Simulation summary

CaY₅ (Cm)
functional: DFT-r2SCAN
average volume per atom: 34.5 Å^3/atom

Rb2Na3InI6 (C2/m)
functional: r2SCAN+rVV10
absolute value of eQV_zz/h at the indium nucleus: 22.5 MHz
highest In NQR frequency: 3.75 MHz

TlBa₅I₅ (C2/m)
functional: r2SCAN+rVV10
E_form: -1.55 eV atom⁻¹

Ca2SnBi5 (Cmmm)
functional: r2SCAN+rVV10
Ca 3d partial density of states at the Fermi level per eV per Ca atom: 0.27
Sn 5s partial density of states at the Fermi level per eV per Sn atom: 0.11
Sn 5p partial density of states at the Fermi level per eV per Sn atom: 0.49
Bi 6s partial density of states at the Fermi level per eV per Bi atom: 0.044
Bi 6p partial density of states at the Fermi level per eV per Bi atom: 0.51

Co₃RuSb₈ (P2/m)
functional: DFT-r2SCAN
optical dielectric constant (real part, 633 nm): 26
imaginary dielectric function ε2(633 nm): 18

RhPtBi6 (C2/m)
functional: r2SCAN+rVV10
bismuth 6p occupation number per atom: 3.1
centre of gravity of the occupied Bi 6p states with respect to the Fermi energy: -3.10 eV

Ti₂PdCu (I4/mmm)
functional: DFT-r2SCAN
width of the hyperbolic frequency range: 0.00 eV
interband ε2 averaged over 800–2500 nm: 35

MnAm₂SbO₇ (Imma)
functional: r2SCAN+U
mean Bader charge on manganese atoms: 1.79 e
mean Bader charge on americium atoms: 2.13 e
mean Bader charge on antimony atoms: 3.04 e
mean Bader charge on oxygen atoms: -1.30 e

Ta₄W₃Mo (Pmmm)
functional: DFT-r2SCAN
unscreened Drude plasma energy: 7.55 eV
Q_LSP (−ε′/ε″) at 633 nm: 0.21
solar-weighted absorptance of an optically thick sample: 35 %
T_lum (film thickness 10 nm): 28 %
interband ε2 averaged over 800–2500 nm: 23

HfNbO₄ (P2₁/c)
functional: DFT-r2SCAN
density of electronic states at εF: 0.12 per eV per atom

Fe₂(PO₄)₃ (R3̄c)
functional: r2SCAN+U
E_form: -1.86 eV atom⁻¹

TlHg₂AlBr₄ (P1)
functional: r2SCAN+rVV10
minimum aluminum–bromine bond distance d_min: 2.30 Å
dNN(Hg–Hg): 3.18 Å
minimum thallium–mercury bond distance d_min: 3.18 Å